Calculated properties

DFT (PBEsol) run on Ti_3 on low-temperature (α) cristobalite SiO2(101), 4.9 F·nm⁻², lowest total energy among the structures sampled, no cluster-surface reaction (remark: the same calculation in r2SCAN+rVV10 missed its lab check; rests on an intact structure that is metastable against reacting with the surface) finished: Eb/n relative to isolated adatoms (positive = attractive) = 2.79 eV, binding energy of one atom to the rest of the adsorbed cluster, relative to an isolated adatom (positive if bound) = 3.51 eV, energy per atom above the bulk-metal reference = 2.80 eV, energy released per atom on forming the adsorbed cluster from free gas-phase atoms (positive if exothermic) = 3.02 eV
rev-vdW-DF2 run on antimony cluster (n = 4) on a graphene support, lowest total energy among the structures sampled, no cluster-surface reaction (remark: the same calculation in r2SCAN+rVV10 missed its lab check) finished: Eb/n relative to isolated adatoms (positive = attractive) = 2.36 eV, binding energy of one atom to the rest of the adsorbed cluster, relative to an isolated adatom (positive if bound) = 3.83 eV, energy released per atom on forming the adsorbed cluster from free gas-phase atoms (positive if exothermic) = 2.54 eV, dissociation energy into adsorbed 2-atom and 2-atom clusters = 2.86 eV